First-principles data

At the r²SCAN ΔSCF on HSE06 geometries level, a Si atom (bonded to 1 O at 1.68 Å and 3 Si at 2.33 to 2.44 Å; bonded to the added O; 0.9 Å into the Si from the interface) at a Si dangling bond (backed by three Si, a model of the Pb1 centre) with added O (charge +1; 0.5 Å into the Si from the interface) in a stack of (001)Si/Si₄O₅N₂ structure (remark: atoms' shifts narrowly missed their lab check; one small model of the interface; the frozen core made Si's shifts 12% too large in test molecules) shows a Si 2p binding energy shift with respect to the average in the interior of defect-free silicon of 1.48 eV.
At the HSE level, a tellurium vacancy in zincblende zinc telluride (μ_tot(q = +1) = 1 μB, μ_tot(q = 0) = 0 μB) (remark: one charge is never the lowest (negative U); such energies were too low in their lab check) shows a photon energy of vertical emission on electron capture at charge +1, if radiative of 0.38 eV and a vertical photoionization energy for hole emission from charge state +1 of 1.87 eV.
At the r²SCAN level, cleavage along a (10-10) plane doped with Ge at Al sites in aluminium nitride (AlN) [P6₃mc] (wurtzite, 1.62 Ge atoms/nm² (1 per 4 primitive surface cells), charge-neutral supercell, cleaved across an interlayer spacing of 1.79 Å, both faces terminated by Al and N) shows a largest site magnetic moment with the two halves moved rigidly far apart of 0.25 μ_B.
At the DD-PBE0 level, an O vacancy in amorphous In-Ga-Zn oxide (In:Ga:Zn = 5:1:6) (remark: a learned potential made the glass; leaves out levels buried in the valence band; some of its traps are shallow in r2SCAN, and may ionise in a larger cell) shows a σ(occupied KS defect level) over sites, q = 0 of 0.38 eV.